First-principles data

crystal	symmetry	system	method	result
cobalt phosphosulfide	#14	(010) facet, thickness t = 13.4 Å	hybrid DFT (HSE06)	ionization energy 5.26 eV
Ir4CuGa3	I4/mmm	neutral Cu-on-Ga antisite (8-fold site), 32-atom cell, from the pure elements	SevenNet-l3i5 (machine-learned potential)	E_form 1.07 eV